DFT results

At the r2SCAN meta-GGA level, an O atom (bonded to 2 Ga and 1 Zn; to 1 In, 2 Ga and 1 Zn without the defect; 3.10 Å from the defect) at interstitial H (charge -1; as a hydroxyl; nearest metals Ga at 2.4 Å, Zn at 2.5 Å, In at 3.1 Å, Ga at 3.4 Å and Zn at 3.7 Å) in amorphous indium gallium zinc oxide with an atomic ratio of In:Ga:Zn = 1:3:2 (remark: such values missed their lab check; a learned potential made the glass; it may ionize in a larger cell; metals trap two of the electrons, and in HSE06 such forms are almost never as stable as charge +1) shows a ¹⁷O QCC (C_Q) of -5.55 MHz and a quadrupolar asymmetry of 0.58.
According to LAK on r2SCAN geometries, an O atom (bonded to 2 In and 1 Ga; 3.40 Å from the defect) at an O vacancy holding one H (charge +1; as H on metal; the missing O was bonded to 1 In, 1 Ga and 1 Zn; nearest metals Ga at 1.8 Å, Zn at 2.1 Å, In at 2.4 Å, Zn at 3.0 Å and Ga at 3.5 Å) in amorphous InGaZnO4 (remark: such values missed their lab check; a learned potential made the glass; includes a lasting rearrangement of the glass) has a ¹⁷O QCC (C_Q) of 6.20 MHz.
At the LAK on r2SCAN geometries level, an O atom (bonded to 2 In, 1 Ga and 1 Zn; 2.59 Å from the defect) at interstitial H (charge +1; as a hydroxyl; nearest metals Zn at 2.2 Å, Zn at 2.3 Å, In at 2.7 Å, In at 2.7 Å and In at 2.8 Å) in amorphous indium gallium zinc oxide with an atomic ratio of In:Ga:Zn = 4:1:1 (remark: such values missed their lab check; a learned potential made the glass; includes a lasting rearrangement of the glass) shows a ¹⁷O QCC (C_Q) of 2.17 MHz.
At the HSE06 on r2SCAN geometries level, an O atom (bonded to 1 Ga and 3 Zn at 1.86 to 2.15 Å) in amorphous In-Ga-Zn oxide (In:Ga:Zn = 2:1:2) (defect-free, quenched sample 4) (remark: such values missed their lab check; a learned potential made the glass) shows a ¹⁷O QCC (C_Q) of 3.09 MHz.
According to HSE06 on r2SCAN geometries, an O atom (bonded to 1 In, 1 Ga and 1 Zn at 1.91 to 2.17 Å) in amorphous indium gallium zinc oxide with an atomic ratio of In:Ga:Zn = 1:1:2 (defect-free, melt-quenched sample 4) (remark: such values missed their lab check; a learned potential made the glass; the sign means little, as η is near 1) has a ¹⁷O QCC (C_Q) of -2.21 MHz.
At the r2SCAN meta-GGA level, an O atom (bonded to 3 Ga at 1.88 to 1.94 Å) in amorphous Ga-Zn oxide (Ga:Zn = 2:1) (defect-free, quenched sample 2) (remark: such values missed their lab check; a learned potential made the glass) shows a ¹⁷O QCC (C_Q) of 5.99 MHz and a quadrupolar asymmetry of 0.33.
According to r2SCAN meta-GGA, an O atom (bonded to 3 In and 1 Zn; 2.62 Å from the defect) at interstitial H (charge -1; as H on metal; nearest metals In at 1.8 Å, Zn at 1.9 Å, In at 2.5 Å, In at 2.8 Å and Zn at 2.8 Å) in amorphous In-Zn mixed oxide with a molar In-to-Zn ratio of 1:1 (remark: such values missed their lab check; a learned potential made the glass; usually not the lowest form at this charge) has a ¹⁷O QCC (C_Q) of 2.43 MHz and a quadrupolar asymmetry of 0.77.
According to HSE06 on r2SCAN geometries, an O atom (bonded to 1 In and 3 Zn; 3.80 Å from the defect) at an O vacancy holding two H (charge +2; as one H on metal and a hydroxyl; the missing O was bonded to 1 In and 3 Zn; nearest metals Zn at 2.0 Å, Zn at 2.3 Å, Zn at 2.4 Å, In at 2.4 Å and Zn at 3.2 Å) in amorphous In-Zn mixed oxide with a molar In-to-Zn ratio of 1:3 (remark: such values missed their lab check; a learned potential made the glass) has a ¹⁷O QCC (C_Q) of 3.46 MHz.
According to r2SCAN meta-GGA, an O atom (bonded to 3 Ga; 2.62 Å from the defect) at interstitial H (charge -1; as a hydroxyl; nearest metals Ga at 2.3 Å, Zn at 2.8 Å, Ga at 3.0 Å, Ga at 3.1 Å and Ga at 3.1 Å) in amorphous Ga-Zn oxide (Ga:Zn = 5:1) (remark: such values missed their lab check; a learned potential made the glass; metals trap two of the electrons, and in HSE06 such forms are almost never as stable as charge +1) has a ¹⁷O QCC (C_Q) of 5.10 MHz and a quadrupolar asymmetry of 0.79.
According to HSE06 on r2SCAN geometries, an O atom (bonded to 2 In and 1 Ga; 3.21 Å from the defect) at an O vacancy (charge +2; the missing O was bonded to 3 In and 1 Ga; nearest metals In at 2.4 Å, In at 2.4 Å, In at 2.7 Å, Ga at 3.0 Å and Ga at 3.5 Å) in amorphous In-Ga mixed oxide with a molar In-to-Ga ratio of 3:1 (remark: such values missed their lab check; a learned potential made the glass; includes a lasting rearrangement of the glass) has a ¹⁷O QCC (C_Q) of 5.45 MHz.
At the r2SCAN meta-GGA level, an O atom (neighbours Zn at 1.88 Å (which has 4 O), Zn at 1.92 Å (4 O), In at 2.11 Å (6 O); 3.79 Å from the defect) at an O vacancy holding one H (charge -1; as H on metal; the missing O was bonded to 2 In and 2 Zn; nearest metals Zn at 1.9 Å, In at 2.1 Å, In at 2.1 Å, Zn at 2.5 Å and In at 3.2 Å) in amorphous indium gallium zinc oxide with an atomic ratio of In:Ga:Zn = 5:1:6 (remark: such values missed their lab check; a learned potential made the glass; it may ionize in a larger cell; metals trap two of the electrons, and in HSE06 such forms are almost never as stable as charge +1) shows a ¹⁷O QCC (C_Q) of 3.93 MHz and a quadrupolar asymmetry of 0.14.
According to r2SCAN meta-GGA, an O atom (bonded to 4 In and 1 Ga; 3.11 Å from the defect) at an O vacancy holding one H (charge -1; as H on metal; the missing O was bonded to 4 In; nearest metals In at 2.1 Å, In at 2.3 Å, In at 2.3 Å, In at 2.6 Å and Ga at 3.1 Å) in amorphous In-Ga oxide (In:Ga = 1:1) (remark: such values missed their lab check; a learned potential made the glass; it may ionize in a larger cell; metals trap two of the electrons, and in HSE06 such forms are almost never as stable as charge +1; the sign means little, as η is near 1) has a ¹⁷O QCC (C_Q) of -1.77 MHz and a quadrupolar asymmetry of 0.96.